HSE gives H at an interstitial site in low-density amorphous InGaZnO4, ρ = 4.75 g cm⁻³ (number of atoms: 168, sample index: 4, Fermi level: CBM, reference: ½H2) (remark: a learned potential made the glass; the activation energy is too high, to judge by measurements) a lowest formation energy plus long-range migration barrier (charge +1) of 0.25 eV.
HSE gives interstitial hydrogen in amorphous indium tungsten zinc oxide (In:W:Zn = 3:1:2) (number of atoms: 155, sample index: 3, Fermi level: CBM, reference: ½H2) (remark: a learned potential made the glass; the activation energy is too high, to judge by measurements on In-Ga-Zn oxides) a lowest formation energy plus long-range migration barrier (charge +1) of 0.54 eV.
r²SCAN predicts that interstitial hydrogen in amorphous indium gallium zinc oxide (In:Ga:Zn = 1:3:6) (number of atoms: 154, sample index: 4, Fermi level: CBM, reference: ½H2) (remark: a learned potential made the glass; the activation energy is too high, to judge by measurements) has a lowest formation energy plus long-range migration barrier (charge +1) of 0.16 eV.